DFT results

Formula; Symmetry; Method; Remark; B/G ratio; Longitudinal speed of sound [km/s]; Transverse acoustic velocity [km/s]; v_m [km/s]; T_D [K]; Minimum lattice contribution to the thermal conductivity [W m-1 K-1]
Al3WZr2; #166; DFT (r2SCAN); metallic, and in good metals electrons carry most of the heat; 1.53; 6.28; 3.71; 4.11; 468; 1.1
InHf3; #139; DFT (r2SCAN); metallic, and in good metals electrons carry most of the heat; 1.71; 3.97; 2.27; 2.53; 269; 0.61
C9H14N3O10S3Sm; P-1; r²SCAN+rVV10; -; 2.30; 4.05; 2.12; 2.38; 326; 0.98
Bi6SeO12; #148; DFT (r2SCAN); -; 4.37; 3.37; 1.41; 1.60; 192; 0.56
LaMg4Pd; Pmma; DFT (r2SCAN); metallic, and in good metals electrons carry most of the heat; 2.13; 4.44; 2.39; 2.67; 276; 0.62
TiAsS; #71; DFT (r2SCAN); metallic, and in good metals electrons carry most of the heat; 1.43; 6.43; 3.87; 4.28; 497; 1.2
AuInS2; I-42m; r²SCAN+rVV10; -; 3.27; 2.53; 1.18; 1.33; 135; 0.32
ordered TiIn0.2Ga0.8; #123; DFT (r2SCAN); metallic, and in good metals electrons carry most of the heat; 1.69; 5.78; 3.32; 3.69; 435; 1.1
WPt6Cu; P4/mmm; DFT (r2SCAN); metallic, and in good metals electrons carry most of the heat; 2.52; 4.58; 2.34; 2.62; 317; 0.85
TaScLa2O7; #74; DFT (r2SCAN); -; 1.90; 6.57; 3.65; 4.07; 505; 1.3
Al4AgY5; #123; DFT (r2SCAN); metallic, and in good metals electrons carry most of the heat; 1.85; 4.98; 2.79; 3.11; 323; 0.72
Mn3O4F2; #12; r²SCAN+U; -; 2.38; 7.81; 4.05; 4.54; 622; 1.9
Rh6SrSb3As; #187; DFT (r2SCAN); metallic, and in good metals electrons carry most of the heat; 2.53; 5.01; 2.55; 2.85; 326; 0.83
RbBiF6 (rubidium hexafluorobismuthate); #148; DFT (r2SCAN); -; 1.73; 2.45; 1.40; 1.56; 181; 0.45
Pt3Pd3V; #176; DFT (r2SCAN); metallic, and in good metals electrons carry most of the heat; 3.30; 4.61; 2.14; 2.41; 293; 0.82
Fe9Mo2Hf; #166; DFT (r2SCAN); metallic, and in good metals electrons carry most of the heat; 1.87; 5.86; 3.28; 3.65; 459; 1.2
Sn2Ti6P; #189; DFT (r2SCAN); metallic, and in good metals electrons carry most of the heat; 2.24; 5.89; 3.11; 3.48; 399; 1.0
PrSF; #129; DFT (r2SCAN); -; 1.99; 5.51; 3.02; 3.37; 380; 0.92
Cu4Pd8Y; #139; DFT (r2SCAN); metallic, and in good metals electrons carry most of the heat; 3.04; 4.76; 2.28; 2.56; 310; 0.86
Ni5O8; #166; r²SCAN+U; -; 1.76; 6.63; 3.78; 4.20; 575; 1.7
In6GaSn; P-1; DFT (r2SCAN); metallic, and in good metals electrons carry most of the heat; 4.51; 2.82; 1.17; 1.32; 133; 0.33
Ir4RuFe; #47; DFT (r2SCAN); metallic, and in good metals electrons carry most of the heat; 1.80; 5.50; 3.11; 3.45; 429; 1.1
NiY4Te3; #65; r²SCAN+rVV10; metallic, and in good metals electrons carry most of the heat; 1.78; 4.30; 2.44; 2.71; 267; 0.56
C8H6N2O4; #20; r²SCAN+rVV10; -; 2.81; 3.82; 1.88; 2.11; 298; 0.95